According to ωB97M-V/SMD//B3LYP-D4, the aqueous cleavage of the In-O bond of In(OH)2(H2O)-OSn(OH)3 (a cluster model of an oxide of In, Ga, Zn or Sn, such as IGZO or ITO) by acid hydrolysis with H3O⁺ (3 further explicit waters, etchant at 1 mol/L, hydrolysis) (remark: this method missed its lab check; includes the metal's uptake of water; the metal may hold too few waters; forms with a further bridge, which can be much lower, were left out) has a relative Gibbs energy of the post-reaction complex (25 °C, separated reactants as zero) of -95.7 kJ/mol.

According to B3LYP-D4/C-PCM, the aqueous cleavage of the Ge-Ge bond of GeH(OH)2-GeH3 (a cluster model of germanium) by water (helped by H3PO4) (3 further explicit waters, etchant at 1 mol/L, direct path with no adduct) (remark: this method missed its lab check; ωB97M-V's barriers for Ge and SiGe are far above those from measured etch rates) has a Gibbs energy change at 25 °C on going from the structure at the foot of the ωB97M-V barrier to the one at its top of 154.7 kJ/mol.

According to r2SCAN, an In atom (bonded to 5 O and 1 H; to 6 O without the defect; 2.02 Å from the defect) at an O vacancy holding one H (charge +1; as H on metal; the missing O was bonded to 3 In and 1 Ga; nearest metals In at 2.2 Å, In at 2.2 Å, In at 2.2 Å, Ga at 2.3 Å and Ga at 4.0 Å) in amorphous In-Ga-O with In:Ga = 2:1 (remark: such values missed their lab check, which had only other elements; a learned potential made the glass) has a ¹¹⁵In nuclear quadrupole coupling constant (C_Q) of 141 MHz and a quadrupole asymmetry parameter η of 0.86.

At the HISS level, substitutional Cu on the Hf site (Cu_Hf) in zircon-type hafnium silicate (total magnetic moment 1 μB for q = -2 and 0 μB for q = -3) (remark: this method missed its lab check) shows a (-3/-2) charge transition level above the VBM of 5.93 eV and a (-3/-2) charge transition level below the CBM of 2.28 eV.

According to ωB97M-V/SMD//B3LYP-D4, rupture of the silicon–oxygen bond of the low-k organosilicate model compound Si(CH₃)(OH)₂-OSiH₃ by the F⁻ anion in an aqueous medium (associative attack at 1 molar etchant, with 6 more water molecules included explicitly) (remark: this method missed its lab check) has a ΔE‡_elec(gas) contribution to ΔG‡ (25 °C) of -70.5 kJ/mol, a continuum solvation contribution to the Gibbs energy of activation at 25 °C of 56.7 kJ/mol, a zero-point energy contribution to the Gibbs free energy of activation at 25 °C of 13.1 kJ/mol, a thermal enthalpy term ΔH‡_therm of the Gibbs energy of activation at 25 °C of -3.4 kJ/mol and an entropic contribution (−TΔS‡) to the Gibbs free energy of activation at 25 °C of 61.3 kJ/mol.

At the DD-PBE0 on r2SCAN geometries level, a single Ir impurity atom in a bond-switched amorphous SiO₂ network at ordinary density (most stable site in each amorphous cell, cell-averaged) (remark: not checked against measurements; the glass is a bond-switching model) shows a (+2/+3) charge transition level above the VBM of 1.31 eV, a (+1/+2) charge transition level above the VBM of 4.27 eV, a (0/+1) charge transition level above the VBM of 5.23 eV and a (-1/0) charge transition level above the VBM of 7.42 eV.

According to r2SCAN, an In atom (bonded to 6 O; to 5 O without the defect; 3.12 Å from the defect) at interstitial H (charge -1; as a hydroxyl; nearest metals Zn at 2.4 Å, Zn at 2.4 Å, Zn at 2.5 Å, In at 2.5 Å and In at 3.1 Å) in amorphous In-Zn-O with In:Zn = 5:1 (remark: not checked against measurements; a learned potential made the glass; metals trap two of the electrons, and in HSE06 such forms are almost never as stable as charge +1; includes a lasting rearrangement of the glass; without the cell's charged background, about 0.2 eV higher per unit of positive charge; with the core hole its sign may differ) has an initial-state In 1s core-level shift (CLS) from the mean In binding energy in the defect-free film of -0.03 eV and an initial-state chemical shift of the In 1s XPS binding energy from the same atom's defect-free value of -0.39 eV.

According to PBEsol ΔSCF on r2SCAN+rVV10 geometries, a Cl atom (bonded to Hf of the surface) of reacted Cl2 (split into Cl (on Hf) and Cl (on O)) on clean monoclinic HfO₂(001) surface (adsorption density 0.95 nm⁻²) (remark: not checked against measurements; the surface is metastable, as it has a lower form; other products may be lower) has a Cl 2p3/2 core-level shift with respect to Cl bound to another Cl in gaseous Cl₂ of -3.80 eV.

At the PBE0-D3(BJ)/SMD//B3LYP-D4 level, the aqueous oxidation of the Ge-H bond of GeH3-H by peracetic acid with HF (one-step oxidation mechanism, with 3 additional explicit waters, etchant as a preformed complex at 1 M) (remark: this method missed its lab check) shows a free energy of the pre-reaction complex with respect to the isolated reactants at 25 °C of 20.5 kJ/mol, a ΔG‡ (separated-reactant reference), Ge-O and H-O formation with Ge-H and O-O rupture and H transfer, 25 °C of 104.4 kJ/mol and a relative Gibbs energy of the post-reaction complex (25 °C, separated reactants as zero) of -352.6 kJ/mol.

According to r2SCAN+rVV10, the reaction Sn-O + H2O → Sn-OH + H-O of one molecule with one Sn-O bond in amorphous SnO₂ network (single 2.05 Å bond picked for low TS energy, attacked Sn 5-fold coordinated by O, leaving O 3-fold coordinated by Sn with its other bonds at 106° and 126° to this one) (remark: a learned potential made the glass; other bonds change too; the attacked bond doesn't fully break) has a zero-point energy (ZPE) contribution to the transition state energy, referenced to the isolated molecule and the empty glass of 0.03 eV and a reaction-energy zero-point correction ΔZPE (free gas and pristine glass as reference) of 0.12 eV.

At the ωB97M-V//r2SCAN+rVV10 with a CCSD(T) cluster correction level, the etch step (*O)2SiF2 + HF(g) + NH3(g) → (*O)SiF3 + *OH + NH3(g) (HF breaking the Si-O back bond, with NH3 as the proton's relay) on a-SiO₂, surface OH number density = 4.1 per nm² (1.45 nm² cell, Si site starting with 1.58 and 1.58 Å bonds to F and 1.59 and 1.61 Å bonds to O) (remark: not checked against measurements; a proton is already shared or passed in the adsorbed state; one patch of a glass that a learned potential made; one site of one small amorphous model; the reference surface relaxed to a lower form; the surface is metastable, as it has a lower form) shows a co-adsorption energy of both molecules before reaction (negative if bound) of -1.32 eV.

At the ωB97X-D3(BJ) level, the MoO₂I₂ + Al(C₂H₅)₃ → MoO₂(C₂H₅)I + Al(C₂H₅)₂I ligand-exchange transition state in the gas phase (singlet-state reaction) shows an abs(ν_imag) of 94 cm⁻¹, a length of the additional O-Al bond between the two reactants of 1.98 Å, a MBO(O–Al) for the additional bond between reactants 1 and 2 of 0.39 and a sum of Hirshfeld charges on the atoms of the first reactant of 0.20 e.

According to optB88-vdW//rev-vdW-DF2, the dissociation of adsorbed SiH₃CH₃ into adsorbed CH₃ and SiH₃ on the Co/Si-terminated CoSi(100) surface bearing 1.3 N,N'-diisopropylacetamidinate (iPr-amd) per nm² (1.56 nm² cell, iPr-amd: N,N'-diisopropylacetamidinate) (remark: the same calculation in rev-vdW-DF2 missed its lab check on clean surfaces' barriers; it may split as it lands; the barrier may be too high, as the path starts above the reactants' lowest state) has a forward barrier E_a,fwd, referenced to the adsorbed reactant of 1.07 eV.

At the r2SCAN+rVV10//rev-vdW-DF2 level, AlI₃ on Al/Sc-terminated Al₃Sc(111) with 4.3 preadsorbed N(CH₃)₂ per nm² (periodic surface cell of 1.16 square nanometres) (remark: the same calculation in rev-vdW-DF2 missed its lab check on clean surfaces; an adsorbed state may be short-lived) shows an adsorption energy E_ads (negative = bound) of -0.75 eV.

According to G0W0@ωB97X-D3(BJ)//ωB97X-D3(BJ), gaseous VCl3I (name: trichloroiodovanadium) (remark: not checked against measurements) has a binding energy of the occupied level numbered 1 from the HOMO, degenerate sets counted once of 9.6 eV, a binding energy of the occupied level numbered 2 from the HOMO, degenerate sets counted once of 10.3 eV, a binding energy of the occupied level numbered 3 from the HOMO, degenerate sets counted once of 10.6 eV, a binding energy of the occupied level numbered 4 from the HOMO, degenerate sets counted once of 11.8 eV, a binding energy of the occupied level numbered 5 from the HOMO, degenerate sets counted once of 11.8 eV and a binding energy of the occupied level numbered 6 from the HOMO, degenerate sets counted once of 12.5 eV.

According to optB86b-vdW on r2SCAN geometries, substitutional K on the Ta site (K_Ta) in ditantalum nitride [P-31m, No. 162] (remark: not checked against measurements) has a dissolution energy of K with elemental bulk K and Ta as reference states of 5.09 eV.